GdZnPO (space group R-3m) by r²SCAN with spin–orbit coupling → magnetocrystalline anisotropy constant 0.067 MJ/m³, magnetic anisotropy energy (MAE) 0.028 meV per magnetic atom
Ti<sub>2</sub>MnIr<sub>2</sub>AuGa<sub>2</sub> (space group Pmm2) by r²SCAN with spin–orbit coupling → magnetocrystalline anisotropy constant 0.19 MJ/m³, magnetic anisotropy energy (MAE) 0.14 meV per magnetic atom
TaFe<sub>2</sub>B<sub>2</sub> (space group I4/mmm) by r²SCAN with spin–orbit coupling → magnetocrystalline anisotropy constant -0.37 MJ/m³, magnetic anisotropy energy (MAE) -0.058 meV per magnetic atom
Eu2BrClF2 (space group P4mm) by r²SCAN with spin–orbit coupling → magnetocrystalline anisotropy constant 0.61 MJ/m³, magnetic anisotropy energy (MAE) 0.23 meV per magnetic atom
YFe4Ge2 (space group P42/mnm) by r²SCAN with spin–orbit coupling → magnetocrystalline anisotropy constant -1.05 MJ/m³, magnetic anisotropy energy (MAE) -0.17 meV per magnetic atom
Fe<sub>2</sub>CuAl (space group I4/mmm) by r²SCAN with spin–orbit coupling → magnetocrystalline anisotropy constant 0.33 MJ/m³, magnetic anisotropy energy (MAE) 0.050 meV per magnetic atom, μ₀H_a 0.68 T, magnetic hardness parameter κ 0.53, theoretical (BH)_max 292 kJ/m³
Nb<sub>5</sub>VSn<sub>2</sub> (space group P-4m2) by r²SCAN with spin–orbit coupling → magnetocrystalline anisotropy constant -0.32 MJ/m³, magnetic anisotropy energy (MAE) -0.29 meV per magnetic atom
La<sub>2</sub>NiIr<sub>4</sub>Ga<sub>3</sub> (space group P-4m2) by r²SCAN with spin–orbit coupling → magnetocrystalline anisotropy constant -0.57 MJ/m³, magnetic anisotropy energy (MAE) -0.65 meV per magnetic atom